Compound; Symmetry; System; Theory; Result
SrHgSi; P63/mmc; +2.4% uniaxial strain along [0001]; DFT (LDA); cell volume per atom 24.8 Å³ per atom
trigonal In2Ag3; P-3m1; -; DFT (PBEsol); "density of states N(E) averaged over approximately E_F ± 0.2 eV 0.262 states/eV per atom; direction-averaged Drude plasma frequency 6.534 eV; intraband plasma energy for polarisation parallel to the basal plane 6.670 eV; free-carrier plasma energy in the c direction 6.253 eV; direction-averaged ρλ 13.59 10⁻¹⁶ Ω m²; ρ_0λ within the basal plane 13.03 10⁻¹⁶ Ω m²"
cubic Ni6BSn2; Fm-3m; -; BLYP; density of states N(E) averaged over approximately E_F ± 0.2 eV 0.737 states/eV per atom
monoclinic CaOBr; C2/m; -; rVV10; ΔE_f -2.25 eV atom⁻¹